When Bi substituting for Se (site 3 of 5) in Hf2Sn2S3Se5 (P3m1) (1 in 15) is calculated with r2SCAN meta-GGA (remark: doubtful: it includes the strain energy of another functional's geometry), the substitution energy is 3.22 eV.
When N replacing Se (NSe) in SeSn4Te3 (P2/c, No. 13) (on 1 of 4 sublattice sites) is calculated with DFT (PBEsol) (remark: doubtful), the substitution energy is 2.41 eV.